{"compound": "Si–N bond cleavage in Si(OH)3-N(SiH3)2 (silicon nitride cluster model) via acid hydrolysis with aqueous H3O⁺", "system": "3 further explicit waters, etchant at 1 mol/L, associative path", "method": "r2SCAN-D4/SMD//B3LYP-D4", "remark": "this method missed its lab check; ωB97M-V's Si-N barriers are far below those from measured etch rates", "ΔG‡ at 25 °C (maximum rise in G from the reactants or any prior minimum) [kJ/mol]": 71.9, "log10 of the Eyring rate constant per bond (s⁻¹) at 25 °C and 1 M etchant": 0.2}